SnCSi10 [Cm] | r²SCAN | D(E) averaged from about 0.4 eV below to about 0.4 eV above E_F: 0.077 states/eV per atom | ΔE_mix vs. Amm2 SnSi5 and Amm2 CSi5: 6.388 meV/atom